| compound | symmetry | case | functional | ΔE_sub [eV] |
|---|---|---|---|---|
| TaMo3Se8 | Pmm2, No. 25 | Cl on the Se site (site 3 of 4), 1/16 substitution | HSE06+D3(BJ) | 0.3 |